Simulation summary

MgZn$_{2}$As$_{2}$ [#137], spin-paired calculation by HSEsol => formation energy per atom -0.36 eV per atom
Cu3VO4 [I-42m] by r2SCAN+U => formation energy per atom -1.34 eV per atom
CaCo$_{4}$Sn$_{2}$Sb$_{10}$ [#1], temperature: 300, bands: hse06, carriers: electrons, doping: 19 by strained cells' levels (r2SCAN, without spin-orbit coupling) => CBM deformation potential E$_{def}$ 1.6 eV
Sr$_{2}$AgCu$_{2}$V$_{3}$O$_{12}$ [#88], temperature: 300 by Boltzmann equation in r2SCAN => r2SCAN Boltzmann-equation mean phonon linewidth relative to frequency at 300 K 4.47 %, Wigner coherence term as a fraction of the total lattice thermal conductivity at 300 K (r2SCAN, Boltzmann transport) 60.60 %
TiFeB [#189] by r²SCAN => density 6.29 g/cm^3, energy above the lowest-energy combination of other phases 74 meV per atom, cohesive energy per atom 5.77 eV per atom, DOS at the Fermi level 0.29 per eV per atom
TiVGeSi$_{3}$ [#151] by r²SCAN => mean atomic volume 13.7 A^3/atom
ordered Hg$_{0.5}$Cd$_{0.5}$Te [#122], temperature: 600, bands: hse06, doping: 19 by r2SCAN's bands fitted to HSE06's (with spin-orbit coupling) => bandgap of the input band structure (HSE06 with spin-orbit coupling, negative if the bands overlap) 0.43 eV
Al$_{6}$N$_{5}$ [#156] by r2SCAN, for the best-conducting or the mean polarisation => photon energy for an interband contribution of 1 to the imaginary permittivity (light polarized along the best-conducting direction or polarization-averaged) 0.92 eV, energy of the first plasmon for the polarisation of highest conductivity or averaged over polarisations 2.46 eV
Ge$_{2}$SiN$_{4}$ [#11], temperature: 300 by Boltzmann equation in the hybrid HSE06 => average lattice thermal conductivity at 300 K from the Boltzmann transport equation (HSE06) 80.10 W/(m K), smallest eigenvalue of the HSE06 κ$_{l}$ tensor at 300 K 47.4 W/(m K), HSE06 Boltzmann-transport lattice thermal conductivity anisotropy (highest/lowest direction) at 300 K 2.81, HSE06-BTE average phonon linewidth normalized by frequency at 300 K 0.20 %, relative coherence contribution to the lattice thermal conductivity at 300 K (BTE, HSE06) 0.00 %
(100) RhCu$_{3}$Be$_{4}$ surface [#229] by r²SCAN => surface energy γ 2.18 J/m²
Ti$_{7}$Cd$_{3}$C$_{4}$ [#166] by r²SCAN => K$_{0}$ 134 GPa
Na$_{3}$BiSe$_{3}$ [#62] by r2SCAN+rVV10 => density 4.62 g/cm^3, energy above the lowest-energy combination of other phases 69 meV per atom, cohesive energy per atom 2.97 eV per atom